a-Al₂O₃ with a surface OH coverage of 7.2 per nm², reaction C10H23Si* + H2 → C10H24Si + H* at a full inhibitor layer of (dimethylamino)dimethyl(octyl)silane (bound by SiMe2(nOct)(NMe2) + H* → SiC10H23* + C2H7N; 2.7 per nm²), 1.11 nm² supercell | r2SCAN+rVV10 (remark: one patch of a glass that a learned potential made; the slab has a lower form) | newly formed H-O bond length in the product 0.96 angstrom